Computed values

crystal; symmetry; system; functional; energy given off on taking up O2 [eV per molecule]; mass that the first step takes up as O2 [%]
intermetallic TaNi13Pd2Al4; P4/m; species: O2; DFT (r2SCAN); 8.77; 1.9
In5Al7N7 (indium aluminum nitride); P3m1; species: O2; DFT (r2SCAN); 6.94; 13.9
C1 Ta2 Te2; P-3c1; species: O2; rev-vdW-DF2; 7.56; 1.6
Ti9In4C6; P-3m1; species: O2; DFT (r2SCAN); 9.30; 5.0
intermetallic Zr3WRe5; R-3; species: O2; DFT (r2SCAN); 10.70; 1.2
Pt2GaGe; Pmc21; species: O2; DFT (r2SCAN); 5.35; 4.5